[B2GP-PLYP-D3(BJ)//ωB97X-D3(BJ)] the gas-phase dissociation CdO → Cd + O (remark: not checked against measurements; the neutral has a lower form): BDE at 0 K = 0.63 eV
[r2SCAN-D4//ωB97X-D3(BJ)] the gas-phase dissociation NMe2Pr → (CH3)2NCH2CH2 + CH3, parent molecule: N,N-dimethylpropylamine (remark: not checked against measurements): BDE at 0 K = 3.38 eV
[B2GP-PLYP-D3(BJ)//ωB97X-D3(BJ)] gas-phase dissociation TeMeCl → TeMe + Cl (remark: not checked against measurements): BDE at 0 K = 2.55 eV
[ωB97M-V//ωB97X-D3(BJ)] dissociation of gaseous C3F6 into C2F3 and CF3, parent molecule: hexafluoropropene (remark: not checked against measurements): BDE at 0 K = 4.78 eV
[B2GP-PLYP-D3(BJ)//ωB97X-D3(BJ)] gas-phase dissociation AlMe(SH) → Al(SH) + CH3 (remark: not checked against measurements): BDE at 0 K = 1.69 eV
[PBE0-D3(BJ)//ωB97X-D3(BJ)] the gas-phase dissociation Al(CF3)Cl2 → AlCl2 + CF3 (remark: not checked against measurements): BDE at 0 K = 3.03 eV
[B2GP-PLYP-D3(BJ)//ωB97X-D3(BJ)] gas-phase dissociation Al(NMe2) → Al + NMe2 (remark: not checked against measurements): BDE at 0 K = 3.78 eV
[CCSD(T)//ωB97X-D3(BJ)] the gas-phase dissociation Te(OH)(OiPr) → Te(OH) + OiPr (remark: not checked against measurements): BDE at 0 K = 2.56 eV
[ωB97M-V//ωB97X-D3(BJ)] dissociation of gaseous GeF4(PH3) into GeF4 and PH3 (remark: not checked against measurements): BDE at 0 K = 0.07 eV
[CCSD(T)//ωB97X-D3(BJ)] dissociation of HCOOH into O2CH and H in the gas phase, parent molecule: formic acid (remark: not checked against measurements): BDE at 0 K = 4.83 eV
[PBE0-D3(BJ)//ωB97X-D3(BJ)] gas-phase dissociation BH2(OSiMe3) → BH(OSiMe3) + H (remark: not checked against measurements): BDE at 0 K = 4.16 eV
[CCSD(T)//ωB97X-D3(BJ)] gas-phase dissociation B(allyl)Cl2 → BCl2 + allyl (remark: not checked against measurements): BDE at 0 K = 3.82 eV
[r2SCAN-D4//ωB97X-D3(BJ)] gas-phase dissociation V(iPr)Cl3 → V(iPr)Cl2 + Cl (remark: not checked against measurements): BDE at 0 K = 3.74 eV
[B2GP-PLYP-D3(BJ)//ωB97X-D3(BJ)] the gas-phase dissociation SiF3(NH3) → SiF3 + NH3 (remark: not checked against measurements): BDE at 0 K = 0.40 eV
[r2SCAN-D4//ωB97X-D3(BJ)] gas-phase dissociation YCl2(OMe) → YCl2 + OCH3 (remark: not checked against measurements): BDE at 0 K = 4.86 eV
[r2SCAN-D4//ωB97X-D3(BJ)] gas-phase dissociation SnCl3(OtBu) → SnCl2(OtBu) + Cl (remark: not checked against measurements): BDE at 0 K = 3.50 eV